Computed values

| formula | system | functional | remark | Hf 4f7/2 BE (vs. E_vac of the adsorbate-free surface, one-point calibration to experiment) [eV] |
|---|---|---|---|---|
| amorphous SiO2 with 4.1 Si-CH3 groups/nm² | Hf atom (bonded to 4 I, and to 2 O of the surface) of intact adsorbed HfI4, surface coverage 0.69 nm⁻² | HSE06 ΔSCF on r2SCAN+rVV10 geometries | its lab check passed, but had no case like this; one small patch, and a learned potential made the glass; its calibration, in a metal, may not carry over; at best metastable, as a reacted form is lower; less sure for a transition metal in a compound | 21.86 |
| HfO2(-111) (monoclinic, clean surface) | surface Hf atom (bonded to 6 O, and to F of the adsorbate; 1.3 Å below the adsorbate-free surface's top heavy atom; one of 2 alike) beside reacted SiF4 (split into F3Si (on Hf and O) and F (on Hf)), surface coverage 0.76 nm⁻² | HSE06 ΔSCF on r2SCAN+rVV10 geometries | its lab check passed, but had no case like this; its calibration, in a metal, may not carry over; other products may be lower; less sure for a transition metal in a compound | 21.65 |